## gaseous ZrF4(thf), name: tetrafluoro(tetrahydrofuran)zirconium
binary-encounter-Bethe (BEB) theory on Hartree-Fock orbitals with an ωB97M-V threshold results
remark: not checked against measurements; Hartree-Fock's electronic state may differ from DFT's
peak electron-impact total ionization cross section (TICS): 17.0 Å²
electron ionization (EI) cross-section peak energy: 101 eV

## gaseous RuO2F, name: fluorodioxoruthenium
binary-encounter-Bethe (BEB) theory on Hartree-Fock orbitals with an ωB97M-V threshold results
remark: not checked against measurements; its ionization threshold is unsure; Hartree-Fock's electronic state may differ from DFT's
peak electron-impact total ionization cross section (TICS): 7.18 Å²
electron ionization (EI) cross-section peak energy: 108 eV

## gaseous 4-FC6H4NH2, name: 4-fluoroaniline
binary-encounter-Bethe (BEB) theory on Hartree-Fock orbitals with an ωB97M-V threshold results
peak electron-impact total ionization cross section (TICS): 15.0 Å²

## gaseous InHMe2, name: hydridodimethylindium
binary-encounter-Bethe (BEB) theory on Hartree-Fock orbitals with an ωB97M-V threshold results
remark: not checked against measurements
peak electron-impact total ionization cross section (TICS): 10.7 Å²
electron ionization (EI) cross-section peak energy: 73 eV